Ir3 Mo1 Pt2 (C2/m, monoclinic)
functional: HSE06 hybrid DFT
enthalpy of formation: -0.13 eV/atom

C3 Si2 V1 (Cmc21, orthorhombic), Cmc21-ordered, unlike-pair fraction 44%
functional: r²SCAN+rVV10
remark: doubtful: it includes the strain energy of another functional's geometry
enthalpy of formation: -0.10 eV/atom

Se2 Te4 W3 (P-6m2, hexagonal)
functional: optB86b-vdW
remark: doubtful: it includes the strain energy of another functional's geometry
enthalpy of formation: -0.18 eV/atom

SrCaPb2Te4 (Imma), Imma order with 62% unlike pairs
functional: DFT (PBEsol)
enthalpy of formation: -1.00 eV/atom

C2 Cu3 Fe3 (R32, rhombohedral)
functional: DFT (PBEsol)
enthalpy of formation: 0.28 eV/atom

O5 Zr3 (C2/c, monoclinic)
functional: r2SCAN meta-GGA
enthalpy of formation: -3.38 eV/atom

TaPd2Cu (Fmmm)
functional: DFT (PBEsol)
remark: doubtful: it relaxed to a cell whose proportions differ from the given one's by over 8%
enthalpy of formation: -0.34 eV/atom

Cu1 Mn1 Sc2 Si4 (Amm2, orthorhombic)
functional: SevenNet-l3i5 (machine-learned potential)
enthalpy of formation: -0.54 eV/atom